Calculated properties

Q: What does r2SCAN meta-GGA give for Nb11Ta [#71] (-0.5% biaxial strain in the (010) plane)?
A: The average DOS within approximately ±0.4 eV of the Fermi level is 1.376 states/eV per atom, the strain energy is 0.582 meV per atom and the mean biaxial stress (tension positive) is -0.911 GPa.

Task: estimate the r2SCAN meta-GGA result for Al4B2P5Sb [P3m1] (remark: doubtful).
Answer: average DOS within approximately ±0.4 eV of the Fermi level 0.105 states/eV per atom

Q: What does DFT (PBEsol) give for Au2BeGeSe4 [#40]?
A: The average DOS within approximately ±0.4 eV of the Fermi level is 0.395 states/eV per atom.

Task: estimate the r2SCAN meta-GGA result for Ge5Rh10Ti [#6].
Answer: average DOS within approximately ±0.4 eV of the Fermi level 0.479 states/eV per atom

Task: estimate the DFT-LDA result for C7Si4Sn [#38] (on the lattice of GeSi4C7).
Answer: average DOS within approximately ±0.4 eV of the Fermi level 0.193 states/eV per atom

Task: estimate the DFT (PBEsol) result for Ba2FeO6Ta [#123] (P4/mmm order with 33% unlike pairs).
Answer: average DOS within approximately ±0.4 eV of the Fermi level 0.213 states/eV per atom, DOS spin polarization near EF -41.53 % and highest spin moment of any atom 3.389 Bohr magnetons

Task: estimate the optPBE-vdW result for AsHf6MnP [#174] (spins alternating (0001) planes).
Answer: average DOS within approximately ±0.4 eV of the Fermi level 0.828 states/eV per atom

Q: What does N12 give for Pt9AlSn2 [P4/mmm]?
A: The average DOS within approximately ±0.4 eV of the Fermi level is 0.427 states/eV per atom.

Q: What does SOGGA11 give for Li2O3Ru [#12]?
A: The average DOS within approximately ±0.4 eV of the Fermi level is 0.479 states/eV per atom.

Task: estimate the WC result for CoK2Pd2S4 [#69] (no spin).
Answer: average DOS within approximately ±0.4 eV of the Fermi level 0.582 states/eV per atom

Task: estimate the TM result for Ag2Cu7Sn3 [P3m1].
Answer: average DOS within approximately ±0.4 eV of the Fermi level 0.227 states/eV per atom

Q: What does OFR2 give for Al6CuRu2 [#15]?
A: The average DOS within approximately ±0.4 eV of the Fermi level is 0.478 states/eV per atom.

Task: estimate the HSE06 hybrid DFT result for Bi8PtRh2Zn [#139].
Answer: average DOS within approximately ±0.4 eV of the Fermi level 0.289 states/eV per atom

Task: estimate the MN15-L result for TaS2 [Fmm2] (started as Cmm2).
Answer: average DOS within approximately ±0.4 eV of the Fermi level 0.612 states/eV per atom

Task: estimate the r2SCAN meta-GGA result for B2Y [#191] (on the lattice of NpB2).
Answer: average DOS within approximately ±0.4 eV of the Fermi level 0.372 states/eV per atom, GH 164.7 GPa, VRH Young's modulus 385.5 GPa, c11 432.1 GPa, c12 59.20 GPa and c13 106.1 GPa

Task: estimate the DFT-LDA result for ordered Hf0.25Zr0.75Se1.5Te0.5 [#156] (at 3 GPa).
Answer: average DOS within approximately ±0.4 eV of the Fermi level 0.243 states/eV per atom

Q: What does TM give for GaNi3 [#166]?
A: The average DOS within approximately ±0.4 eV of the Fermi level is 0.846 states/eV per atom, the DOS spin polarization near EF is -30.25 % and the highest spin moment of any atom is 0.251 Bohr magnetons.

Task: estimate the r2SCAN meta-GGA result for Co2CuPt2Ru2 [#6].
Answer: average DOS within approximately ±0.4 eV of the Fermi level 1.004 states/eV per atom, DOS spin polarization near EF -10.10 % and highest spin moment of any atom 2.063 Bohr magnetons

Q: What does BEEF-vdW give for Cu6Fe2GeS8 [#115] (remark: not the ground state)?
A: The average DOS within approximately ±0.4 eV of the Fermi level is 0.445 states/eV per atom, the DOS spin polarization near EF is 29.64 % and the highest spin moment of any atom is 2.870 Bohr magnetons.

Q: What does r2SCAN meta-GGA give for ordered Hf2.5Zr0.5Se4 [#1] (+1% uniaxial strain along [001], other dimensions held)?
A: The average DOS within approximately ±0.4 eV of the Fermi level is 0.458 states/eV per atom, the strain energy is 1.076 meV per atom and the σ_uniaxial (tensile > 0) is 1.583 GPa.

Task: estimate the vdW-DF-C09 result for AsPS4Y8 [#38].
Answer: average DOS within approximately ±0.4 eV of the Fermi level 0.583 states/eV per atom

Task: estimate the HSE06 hybrid DFT result for InSb [#63] (+2% biaxial strain in the (100) plane, other dimensions held).
Answer: average DOS within approximately ±0.4 eV of the Fermi level 0.336 states/eV per atom

Task: estimate the DFT (PBEsol) result for ordered Sr6AgAl0.5In0.5 [#65].
Answer: average DOS within approximately ±0.4 eV of the Fermi level 0.968 states/eV per atom

Task: estimate the DFT-LDA result for Au3C6N6NaPd [#149] (at 16 GPa) (remark: doubtful: the average over energy may be far from the value at the Fermi level itself, and can even change the other way).
Answer: average DOS within approximately ±0.4 eV of the Fermi level 0.335 states/eV per atom

Q: What does r2SCAN meta-GGA give for Pb3TaZr2O9 [P-3m1]?
A: The average DOS within approximately ±0.4 eV of the Fermi level is 0.320 states/eV per atom.

Task: estimate the DFT (PBEsol) result for CoIr3 [#44] (spins parallel).
Answer: average DOS within approximately ±0.4 eV of the Fermi level 1.151 states/eV per atom, DOS spin polarization near EF -0.67 % and highest spin moment of any atom 1.738 Bohr magnetons

Q: What does DFT (PBEsol) give for Be8HfTi3 [Fmmm] (on the lattice of Be8HfZr3)?
A: The average DOS within approximately ±0.4 eV of the Fermi level is 0.698 states/eV per atom.

Task: estimate the DFT (PBEsol) result for Ga8RuU2 [#123] (+2.4% uniaxial strain along [001], other dimensions held) (remark: not the ground state).
Answer: average DOS within approximately ±0.4 eV of the Fermi level 1.198 states/eV per atom, DOS spin polarization near EF 38.68 %, strain energy 5.063 meV per atom and σ_uniaxial (tensile > 0) 4.040 GPa

Q: What does rSCAN give for Al2BN2Sb [#156]?
A: The average DOS within approximately ±0.4 eV of the Fermi level is 0.111 states/eV per atom.

Q: What does r²SCAN-L give for Ga3Hf2Si [#70]?
A: The average DOS within approximately ±0.4 eV of the Fermi level is 0.631 states/eV per atom.

Task: estimate the r2SCAN meta-GGA result for Br3Cs2I3Mo [#164] (+2% biaxial strain in the (0001) plane).
Answer: average DOS within approximately ±0.4 eV of the Fermi level 0.489 states/eV per atom, DOS spin polarization near EF 76.48 %, highest spin moment of any atom 1.907 Bohr magnetons, strain energy 2.581 meV per atom and mean biaxial stress (tension positive) 0.562 GPa

Task: estimate the r2SCAN meta-GGA result for FeRuCu2O8 [I-4].
Answer: average DOS within approximately ±0.4 eV of the Fermi level 0.323 states/eV per atom, DOS spin polarization near EF 40.55 % and highest spin moment of any atom 1.584 Bohr magnetons